Calculated properties

formula; space group; system; method; maximum drift velocity of electrons [10⁷ cm/s]; field at which electrons reach 90% of their maximum velocity [kV/cm]; field at the electrons' peak velocity [kV/cm]; fall of the electrons' velocity between the field of its maximum and twice that field [%]; drift velocity of electrons at 100 kV/cm [10⁷ cm/s]; mean energy of electrons at 100 kV/cm [eV]
AgHg₂GaS₄; Pmn2₁, No. 31; bands: hse06, direction: fastest, kelvin: 300, field: 100, length: 50; ensemble Monte Carlo (on r2SCAN's valleys corrected by HSE06); 1.97; 27; 36; 32; 1.07; 1.165